Cd2HgSe4Zn [P-4m2] by GGA-PBEsol → Hill shear modulus 17.33 GPa, aggregate Young's modulus Y (VRH) 47.04 GPa, single-crystal elastic constant C11 82.53 GPa, single-crystal elastic constant C12 33.13 GPa, single-crystal elastic constant C13 48.53 GPa, single-crystal elastic constant C33 69.72 GPa
BaMgOS [P63mc] by GGA-PBEsol → orientationally averaged effective hole mass (harmonic average) 2.940 mₑ, Hill shear modulus 24.79 GPa, aggregate Young's modulus Y (VRH) 65.16 GPa, single-crystal elastic constant C11 93.12 GPa, single-crystal elastic constant C12 47.77 GPa
GeIr6Pb5 [R32] by GGA-PBEsol → vL (polycrystal) 3.661 km/s, transverse acoustic velocity vT in polycrystalline form 1.726 km/s, θD^el 213.3 K
BaN3Tc [Cmcm] by HSE → volume per atom 16.1 Å^3/atom